Simulation summary

Formula  Space group  Method  Remark  Heat of formation [eV/atom]
Au2AgIn  C2/m  SevenNet-0 (machine-learned potential)  -  -0.14
PrCoSi  P4/nmm  MS-B86bl  doubtful: it includes the strain energy of another functional's geometry  -0.61